crystal  method  smallest cell that fits Si(001) within 2% [Å²]  strain at the best simple match to Si(001) [%]
thortveitite-type scandium pyrosilicate  r²SCAN  163  17.9